DFT results

r2SCAN+D3(BJ) predicts that a Te_Nb center in fergusonite NbO4Y (space group C2/c) (on 1 of 8 sublattice sites) has a total magnetic moment per cell of 1 μB and a max. atomic spin moment ms of 0.194 μB.
SOGGA11 gives a Va_Zr⁰ center in O4VZr (space group P2/c) (simulation box of 24 atoms) a total magnetic moment per cell of 0.000 μB and a max. atomic spin moment ms of 0.000 μB.
DFT (r2SCAN) predicts that a vanadium atom occupying a Cr lattice site in Cr2H4K2MgO10 (space group P-1) (on 1 of 6 sublattice sites) (remark: doubtful: the cell isn't fully relaxed) has a total magnetic moment per cell of 1 μB and a max. atomic spin moment ms of 0.520 μB.
DFT (r2SCAN) predicts that a Br_S center (site 3 of 3) in Ag2GePbS4 (space group Ama2) (doped with 12.5% bromine) has a total magnetic moment per cell of 1 μB and a max. atomic spin moment ms of 0.219 μB.
WC predicts that a Te_I center (site 1 of 3) in Be2CsI5 (space group C2) (on 1 of 20 sublattice sites) has a total magnetic moment per cell of 1 μB and a max. atomic spin moment ms of 0.319 μB.
DFT (r2SCAN) gives Ru substituting for Ta (6-fold site) in LiSrHTa2O7 (space group Ama2) (25% Ru) (remark: doubtful: the moment doesn't fit the electron count, so bands are partly filled on this k-mesh) a total magnetic moment per cell of 2.875 μB and a max. atomic spin moment ms of 1.628 μB.
PBE0 gives a Cd_In center in AsBiIn2 (space group I-42d) (on 1 of 16 sublattice sites) (remark: doubtful) a total magnetic moment per cell of 1 μB.
TM gives a Vac_Zr⁰ center (site 1 of 2) in La4O12Zr3 (space group R-3) (simulation box of 38 atoms) a total magnetic moment per cell of 4 μB and a max. atomic spin moment ms of 0.516 μB.